First-principles data

- CdPo (Pnnm), (110) surface: GGA-PBEsol surface energy 0.18 J/m²
- germylpotassium(210) (#62): r²SCAN surface energy 0.16 J/m²
- Sr7Al6ZrO18 (R-3), (02-21) surface: r²SCAN (remark: may be polar) surface energy 1.24 J/m²
- Ti₂MoFe₆(101̄7) (#166): r²SCAN surface energy 2.65 J/m²
- cobalt disulphide(100) (#205): r²SCAN surface energy 0.52 J/m²
- AgFe₂SnC₂O₄F₁₂(010) (#12): r2SCAN+rVV10 surface energy 0.44 J/m²
- ThMn2Al3 (P6/mmm), (11-21) surface: r²SCAN surface energy 1.57 J/m²
- Li₃Pt₆Al(001) (#65): r²SCAN surface energy 1.50 J/m²
- Cu2MgSnS4 (Pm), (101) surface: r2SCAN+rVV10 surface energy 0.60 J/m²
- Cs₄Sb₂I₃Cl₉(101) (#99), same facet, different termination: r²SCAN surface energy 0.14 J/m²
- NaInSb(011̄3) (#164): r2SCAN+rVV10 surface energy 0.41 J/m²
- Ag₂HgZnF₄(213) (#121): r²SCAN (remark: perhaps lowered by a distortion) surface energy 0.09 J/m²
- SnGeS₃(001) (#11): r2SCAN+rVV10 surface energy 0.16 J/m²
- Nb₁₂MnIr₃(111) (#202): r²SCAN surface energy 2.71 J/m²
- RbSc(CO₃)₂(111̄) (#15): r²SCAN surface energy 0.47 J/m²
- LaBeGa (P-6m2), (10-12) surface: r²SCAN surface energy 1.27 J/m²